Simulation summary

Compound & Symmetry & System & Method & Remark & Calculated E_g [eV] \\
\hline
Ti2CrCoPt2Al2 & Pmmm & -0.75% uniaxial strain along [100] & DFT-r2SCAN & doubtful & 0.00 \\
C8H4N2 & No. 14 & under 2 GPa & HSE06+D3 & - & 3.99 \\
Hf6Zn7 & R-3m & - & DFT-HSE06 & - & 0.00 \\
Sn3Hf2S2Se8 & No. 156 & biaxial ε_∥ = +4.5%, (0001) plane & HSE06+D3 & - & 1.33 \\
Ni3Ba2O8 & No. 12 & - & DFT-HSE06 & - & 2.21 \\
VCu3 & P63/mmc & - & DFT-HSE06 & not the ground state & 0.00 \\
CrHfN & No. 129 & uniaxial [001] strain of +1% & DFT-r2SCAN & - & 0.00 \\
Hf2CAs & P63/mmc & -2% biaxial strain in the (0001) plane & DFT-HSE06 & - & 0.00 \\